Calculated properties

Compound; Symmetry; System; Theory; Result
TiPdAu; I4mm; -; r2SCAN; "electronic DOS in a window of about ±0.2 eV centered on the Fermi energy 0.467 states/eV per atom; ⟨v_F⟩ 4.014 10⁵ m/s"
(010) La6Ru2Zn surface; C2/m; 10.5 Å film; optB88-vdW; electronic DOS in a window of about ±0.2 eV centered on the Fermi energy 1.027 states/eV per atom
(101) FeRh2Al3 surface; P4/mmm; 8.3 Å film; PBEsol; "electronic DOS in a window of about ±0.2 eV centered on the Fermi energy 0.559 states/eV per atom; spin polarisation of the electronic states near the Fermi level -44.98 %; maximum atom-resolved spin moment 1.656 μB"
CoGa2; I4/mmm; (100) surface, 7.9 Å film; r2SCAN+rVV10; electronic DOS in a window of about ±0.2 eV centered on the Fermi energy 0.649 states/eV per atom